Q: What does r2SCAN+rVV10 give for the reaction O-Si(nPr)Cl2* + H2O + H2O → O-Si(nPr)Cl(OH)* + HCl + H2O (co-reactant's ligand exchange; following O-H* + Si(nPr)Cl3 → O-Si(nPr)Cl2* + HCl; the grafted Si is bonded to one O of the surface) on hydroxylated α-cristobalite SiO2(101) with 4.9 single silanols per nm² (A = 1.63 nm² per surface cell)?
A: The ZPE correction to the activation barrier, relative to the adsorbed state is -0.05 eV, the ZPE correction to the apparent activation barrier, measured from the separated reactants is 0.20 eV, the zero-point correction to the co-adsorption energy of both molecules before reaction is 0.24 eV and the ZPE(separated products) − ZPE(separated reactants) is -0.04 eV.

Task: estimate the PBE0-D3(BJ)//ωB97X-D3(BJ) result for the gas-phase ligand-exchange reaction MoI4 + Si2H6 → MoHI3 + SiH3SiH2I (remark: not checked against measurements).
Answer: ΔrH(298 K) 50.6 kJ/mol

Q: What does DFT (r2SCAN) give for an O atom (bonded to 1 Ga and 3 Zn; 3.17 Å from the defect) at an O vacancy (charge 0; the missing O was bonded to 1 In and 2 Zn; nearest metals Zn at 1.7 Å, Zn at 1.7 Å, In at 2.5 Å, Ga at 3.6 Å and Zn at 3.6 Å) in melt-quenched amorphous InGaZnO4 (quench rate 270 K/ps) (remark: such values missed their lab check; a learned potential made the glass)?
A: The ¹⁷O quadrupole coupling C_Q (eQV_zz/h) is -3.36 MHz and the quadrupole asymmetry parameter η is 0.52.

Task: estimate the hybrid DFT (HSE06) result for I_S point defect in suspended monolayer 2H-MoS2 (remark: such sites, shapes and spins missed their lab check).
Answer: total spin moment, charge state -1 2 μ_B, separation between the I atom and its closest neighbour, Mo, for q = -1 2.96 Å and atomic charge of I by Bader partitioning, total charge -1 -0.30 e

Q: What does HSE06 on r2SCAN+rVV10 geometries give for wurtzite AlN with Mg on 8.33% of the cation sites and Ta on 4.17% of the cation sites (stress-free, one quasi-random Al42Mg4Ta2N48 cell) (remark: this method missed its lab check)?
A: The calculated band-gap energy (counting any defect levels) is 4.24 eV.

Q: What does DD-PBE0 on HSE06 geometries give for an O–Au defect pair (O_{i}–Au_{Si}) in Si (silicon) (charge 0, spin 1/2, about Cs symmetry, nucleus: Si with 3 Si at 2.33 to 2.36 Å and 1 Au at 2.42 Å, with the most spin, mean of 2 alike)?
A: The spin density integrated over the atom's Voronoi cell is 0.167 electrons.

Q: What does transition-state theory on CCSD(T)//PBE0-D3(BJ) give for the gas-phase reaction SiMe(NMe2)3 + H2O → SiMe(NMe2)2(OH) + HNMe2 (remark: not checked against measurements; the barrier from the reactants' complex may be much higher)?
A: The log10 k_eff (s⁻¹) per molecule at 100 Pa co-reactant pressure and 200 °C is -9.1, the log10 k_eff (s⁻¹) per molecule at 100 Pa co-reactant pressure and 300 °C is -7.2 and the log10 k_eff (s⁻¹) per molecule at 100 Pa co-reactant pressure and 400 °C is -5.8.

Q: What does rev-vdW-DF2 give for the band of the skeletal bend at Si bonded to two C, N and O (the lower in wavenumber of 2 such; 2 modes per cell) at the reacting site after the step O-H* + SiMe2(NMe2)2 → O-SiMe2(NMe2)* + HNMe2 on hydroxylated (-111)-oriented monoclinic HfO2 surface with 2.3 × 10¹⁴ terminal and 2.3 × 10¹⁴ bridging OH per cm² (in-plane cell area of 1.3 nm²) (remark: such values missed their lab check in r2SCAN+rVV10; the product may have lower forms; less sure, as it couples to atoms that were held)?
A: The intensity-weighted centroid of the harmonic frequencies is 355 cm-1.

Task: estimate the r2SCAN+rVV10//rev-vdW-DF2 result for atomic H adsorbed on Mo(110) precovered with 1.1 PhEt per nm² (1.75 nm² cell, PhEt: ethylbenzene) (remark: the same calculation in rev-vdW-DF2 missed its lab check on clean surfaces; the clean surface's cell may differ in width).
Answer: shift in adsorption energy vs. the clean surface (positive if weaker) 0.01 eV

Task: estimate the a collision-limit estimate on CCSD(T)//PBE0-D3(BJ) result for the gas-phase reaction Y(NHMe)3 → Y(NHMe)2 + NHMe (remark: not checked against measurements).
Answer: upper-limit estimate of log10(k∞ / s⁻¹) at T = 200 °C -22.0, upper-limit estimate of log10(k∞ / s⁻¹) at T = 300 °C -14.8 and upper-limit estimate of log10(k∞ / s⁻¹) at T = 400 °C -9.8

Task: estimate the scalar-relativistic CCSD(T) result for the zirconium–lanthanum neutral-atom pair in isolation (energy: CM frame, scattering: classical, potential: repulsive part, state: lowest found) (remark: not checked against measurements).
Answer: cross section for momentum transfer at an energy of 100 eV 5.61 Å², cross section for momentum transfer at an energy of 300 eV 3.57 Å², cross section for momentum transfer at an energy of 1000 eV 1.94 Å² and cross section for momentum transfer at an energy of 3000 eV 1.04 Å²

Task: estimate the transition-state theory on r2SCAN+rVV10 result for the reaction Ru(EtCp)2 → C14H17Ru* + H* (by C-H scission; Ru(EtCp)2 = bis(ethylcyclopentadienyl)ruthenium) on clean (0001) facet of Ru (supercell area 1.01 nm², p_gas = 10 Pa) (remark: this method missed its lab check on sticking probabilities; a higher saddle may lie on the way; assumes that the H is carried off; crowded by its periodic images; the adsorbed molecule has a nearly broken bond).
Answer: log10(r_net / s⁻¹) per site at 150 °C, competing reactions neglected 4.2, log10(r_net / s⁻¹) per site at 250 °C, competing reactions neglected 4.1, log10(r_net / s⁻¹) per site at 350 °C, competing reactions neglected 4.1 and log10(r_net / s⁻¹) per site at 450 °C, competing reactions neglected 4.1

Q: What does r2SCAN+rVV10 give for Sc,Ta-codoped polar orthorhombic HfO2 (Pca2₁) with 6.25% Sc and 6.25% Ta on the cation sites (no applied stress, one quasirandom Hf28Sc2Ta2O64 supercell, single-domain homogeneous reversal by way of the T phase (P4_2/nmc)) (remark: this method missed its lab check; real films switch at far lower fields)?
A: The Ec,int from the path's maximum slope, forward direction is 17.5 MV/cm and the backward intrinsic coercive field (maximum-slope estimate from the switching path) is 20.0 MV/cm.

Q: What does r2SCAN+rVV10 give for AlN in the flat-layer P6_3/mmc-type hexagonal structure (planarity imposed), 8.33% of cation sites occupied by Y (fully relaxed Al44Y4N48 supercell, one special quasi-random structure)?
A: The effective coordination of Al atoms is 4.5, the average length of bonds to Al is 1.954 Å, the effective coordination of Y atoms is 4.9, the average length of bonds to Y is 2.203 Å, the effective coordination of N atoms is 4.4 and the average length of bonds to N is 1.964 Å.

Q: What does transition-state theory on optB88-vdW//r2SCAN+rVV10 give for the reaction O-H* + AlMe2(OiPr) → O-AlMe(OiPr)* + CH4 (AlMe2(OiPr) = isopropoxodimethylaluminium) at a full inhibitor layer of (dimethylamino)trimethylsilane (bound by SiMe3(NMe2) + H* → SiC3H9* + C2H7N; 2.7 per nm²), less one molecule per cell, on OH-terminated amorphous Al2O3 (7.2 OH nm⁻²) (supercell area 1.11 nm², p_gas = 10 Pa) (remark: not checked against measurements; one patch of a glass that a learned potential made; the slab has a lower form; with estimated vibrations)?
A: The base-10 logarithm of the unimolecular rate constant from the adsorbed state in s⁻¹ at 250 °C is 7.6.

Q: What does PW6B95-D3(BJ)//ωB97X-D3(BJ) give for the reaction Al(C2H5)3(g) + SiH4(g) → Al(C2H5)2(SiH3)(g) + C2H6(g) (remark: not checked against measurements)?
A: The activation enthalpy at 298 K relative to the separated reactants on the singlet surface is 106.5 kJ/mol.

Task: estimate the HSE06-D3(BJ)//r2SCAN+rVV10 result for the reaction O-H* + HfCpCl3 → O-Hf(C5H5)Cl2* + HCl (HfCpCl3 = trichloro(cyclopentadienyl)hafnium) on β-phase Si3N4(0001) covered by 6.0 OH and 6.0 NH per nm² (A = 1.50 nm² per cell) (remark: r2SCAN+rVV10 missed its lab check on barriers; includes a surface proton's move; the slab has a lower form).
Answer: activation barrier relative to the adsorbed state 1.13 eV

Q: What does DFT (r2SCAN) give for a Ga atom (bonded to 4 O; 3.84 Å from the defect) at an O vacancy (charge +2; the missing O was bonded to 4 In; nearest metals In at 2.4 Å, In at 2.6 Å, In at 2.6 Å, In at 2.7 Å and Ga at 3.8 Å) in amorphous multicomponent oxide with In, Ga and Zn cations in a mole ratio of 3:2:1 (remark: such values missed their lab check; a learned potential made the glass)?
A: The nuclear quadrupole coupling constant C_Q of ⁷¹Ga is -13.6 MHz and the quadrupole asymmetry parameter η is 0.52.

Task: estimate the LAK result for substitutional F at the O site in amorphous HfO2 between two W(110) electrodes (distance to the outermost electrode plane 2.1 Å, interface 1, neighbours: 1 Hf, 3 W, sheet density 8.8×10¹³ cm⁻²) (remark: one site in one model; the defect moves or rebonds away from this site; not checked against measurements).
Answer: formation energy at the metal gate Fermi level, chemical potentials from F2 and O2 molecules -0.07 eV

Q: What does r2SCAN+rVV10 give for the etch step *Zr + *OH + HF(g) → *Zr-F + H2O(g) (HF turning OH into H2O) on hydroxylated m-ZrO2(001) [7.5 bridging OH nm⁻²] (surface area of 1.07 nm² per cell) (remark: not checked against measurements; other bonds change too)?
A: The energy of the separated products relative to the separated reactants, at the most favourable site found is -0.50 eV.